[r2SCAN shifted to the HSE06 gap] Gd₂ReO₅ (I4/m, no. 87): calculated onset above band gap = 0.08 eV, onset of direct absorption at 10 per μm = 3.76 eV, direct absorption at 589 nm = 0.40 per μm, efficiency of an ideal solar cell 0.5 μm thick by direct absorption = 16.7 %
[r2SCAN+rVV10 shifted to the HSE06 gap] RbAgPtCl₆ (P312, no. 149): calculated onset above band gap = 0.06 eV, onset of direct absorption at 10 per μm = 2.83 eV, direct absorption at 589 nm = 0.00 per μm, efficiency of an ideal solar cell 0.5 μm thick by direct absorption = 5.1 %
[r2SCAN shifted to the HSE06 gap] BaCaTi2N4 (P4mm): calculated onset above band gap = 0.15 eV, onset of direct absorption at 10 per μm = 3.04 eV, direct absorption at 589 nm = 8.1 per μm, efficiency of an ideal solar cell 0.5 μm thick by direct absorption = 21.5 %
[r2SCAN+U shifted to the HSE06 gap] Mn₃Cr(PO₄)₆ (R3, no. 146): calculated onset above band gap = 0.01 eV, onset of direct absorption at 10 per μm = 1.14 eV, direct absorption at 589 nm = 13 per μm, efficiency of an ideal solar cell 0.5 μm thick by direct absorption = 31.6 %
[r2SCAN shifted to the HSE06 gap] YSe₃O₉ (Cc, no. 9): calculated onset above band gap = 0.20 eV, onset of direct absorption at 10 per μm = 2.20 eV, direct absorption at 589 nm = 0.00 per μm, efficiency of an ideal solar cell 0.5 μm thick by direct absorption = 18.0 %
[r2SCAN+U shifted to the HSE06 gap] K₂Fe(AsO₄)₂ (P3̄, no. 147): calculated onset above band gap = 0.01 eV, onset of direct absorption at 10 per μm = 1.94 eV, efficiency of an ideal solar cell 0.5 μm thick by direct absorption = 23.3 %
[r2SCAN shifted to the HSE06 gap] hexagonal zinc monoselenide: calculated onset above band gap = 0.05 eV, onset of direct absorption at 10 per μm = 3.92 eV, direct absorption at 589 nm = 0.00 per μm, efficiency of an ideal solar cell 0.5 μm thick by direct absorption = 12.0 %
[r2SCAN shifted to the HSE06 gap] epsilon-Ag2V4O11 (C2/m): calculated onset above band gap = 0.22 eV, onset of direct absorption at 10 per μm = 3.26 eV, direct absorption at 589 nm = 0.00 per μm, efficiency of an ideal solar cell 0.5 μm thick by direct absorption = 14.6 %